intermetallic LaAuInGa2 (space group C2) | OFR2 | DOS near EF (about ±0.4 eV): 0.311 states/eV per atom
LuZrTi4Co6 (space group I4/mmm) | rMS-RPBEl | DOS near EF (about ±0.4 eV): 0.556 states/eV per atom | spin polarization around the Fermi energy: 50.53 % | largest local magnetic moment (spin contribution): 1.254 μ_B
calcium copper oxide (CaCu2O3) (space group Pmmn) | WC | DOS near EF (about ±0.4 eV): 0.285 states/eV per atom
TaNbCo4Al6 (space group I4/mmm) | AM05 | DOS near EF (about ±0.4 eV): 0.525 states/eV per atom
intermetallic NiRhAl3 (space group Cmcm) | TPSS | DOS near EF (about ±0.4 eV): 0.369 states/eV per atom
Ga2Se2Te (space group C2/m) | HSE12s | DOS near EF (about ±0.4 eV): 0.314 states/eV per atom
WNb2C2Si (space group P63/mmc) | HSE06 | DOS near EF (about ±0.4 eV): 0.442 states/eV per atom | arithmetic mean of the Voigt and Reuss shear moduli: 111.7 GPa | modulus of elasticity (Hill average): 293.8 GPa | c11: 385.9 GPa | c12: 210.2 GPa | c13: 214.2 GPa
ruthenium nickel rhodium phosphide (Ru4NiRh3P4) (space group P-43m) | LDA (remark: doubtful) | DOS near EF (about ±0.4 eV): 0.756 states/eV per atom
strontium titanium ruthenium oxide (Sr2TiRuO6) (space group Fm-3m) | r2SCAN+SOC | DOS near EF (about ±0.4 eV): 0.207 states/eV per atom | largest local magnetic moment (spin contribution): 1.432 μ_B | maximum magnitude of the site-projected orbital moment: 0.030 μ_B
gold tin antimonide (Au3SnSb2) (space group Fmmm) | HISS | DOS near EF (about ±0.4 eV): 0.363 states/eV per atom
Pd (space group Fm-3m) | SG4 | DOS near EF (about ±0.4 eV): 1.773 states/eV per atom
Hf4Ti4BiAsSb2 (space group Amm2) | HSE03 | DOS near EF (about ±0.4 eV): 0.508 states/eV per atom
Mg2ZrIn (space group C2/m) | r2SCAN | DOS near EF (about ±0.4 eV): 0.441 states/eV per atom | Γ-point frequency of the computational cell's topmost phonon branch: 289.1 cm⁻¹
intermetallic Mg3Pt2Au (space group P4/mmm) | MS0 | DOS near EF (about ±0.4 eV): 0.234 states/eV per atom
intermetallic VRuCo2 (space group P4/mmm) | HISS | DOS near EF (about ±0.4 eV): 0.490 states/eV per atom | Γ-point frequency of the computational cell's topmost phonon branch: 326.4 cm⁻¹
La2MgScNi4Ga4 (space group C2/m) | N12 | DOS near EF (about ±0.4 eV): 0.773 states/eV per atom